Calculated properties

- Zr6GaSn (Pm-3): r2SCAN computed fundamental gap including spin–orbit effects 0.00 eV
- monoclinic Sr3In2Sn4 (C2/m): r2SCAN computed fundamental gap including spin–orbit effects 0.00 eV
- monoclinic VNi6Pt2 (C2/m): r2SCAN computed fundamental gap including spin–orbit effects 0.00 eV
- monoclinic La4SiSbTe2 (P2/m): r²SCAN+rVV10 computed fundamental gap including spin–orbit effects 0.00 eV